First-principles data

* tetragonal Sr2YAg2 in P4/mbm, In substitutional on Ag (In_Ag), 1 in 12: HSE density of states within about 0.4 eV of the Fermi energy 0.696 states/eV per atom
* AgInGa2 in P4/mmm, Li substituting for Ag, 1 in 8: GGA-PBEsol density of states within about 0.4 eV of the Fermi energy 0.364 states/eV per atom
* orthorhombic Ag4Zn2Al in Cmmm, In substitutional on Al (In_Al), 1 in 4: HSE12s (remark: doubtful) density of states within about 0.4 eV of the Fermi energy 0.242 states/eV per atom
* trigonal Ti4Ga2CN in P-3m1: rMS-RPBEl density of states within about 0.4 eV of the Fermi energy 0.387 states/eV per atom
* hexagonal Mg14CuBi in P-6m2: SCAN density of states within about 0.4 eV of the Fermi energy 0.400 states/eV per atom
* orthorhombic Cu2GeS3 (copper germanium sulfide) in Imm2, Zn substitutional on Cu (Zn_Cu), 1 in 10: HSEsol density of states within about 0.4 eV of the Fermi energy 0.089 states/eV per atom
* Ti3MoCo2 in P4/mmm: HSE density of states within about 0.4 eV of the Fermi energy 0.581 states/eV per atom
* tetragonal Ir5Sn7 in I4mm, Ru substitutional on Ir (Ru_Ir) (9-fold site), 1 in 15: r2SCAN+rVV10 density of states within about 0.4 eV of the Fermi energy 0.374 states/eV per atom
* orthorhombic VCl2I in Cmcm: optPBE-vdW density of states within about 0.4 eV of the Fermi energy 0.615 states/eV per atom, spin polarization near the Fermi level 93.32 %, maximum atom-resolved spin moment 1.903 Bohr magnetons
* tetragonal Sr2IrPt3Ge4 in P-4m2, neutral Sr self-interstitial (Sr_i), 30-atom cell: r2SCAN+SOC density of states within about 0.4 eV of the Fermi energy 0.374 states/eV per atom
* tetragonal Ba2ZnIn3Ga4 in P-4m2, neutral In-site vacancy (V_In) (4-fold site), 30-atom cell: r2SCAN+SOC density of states within about 0.4 eV of the Fermi energy 0.351 states/eV per atom
* V2Ir9Cu in P4/mmm, neutral Ir vacancy (site 4 of 4), 48-atom cell: r²SCAN density of states within about 0.4 eV of the Fermi energy 0.758 states/eV per atom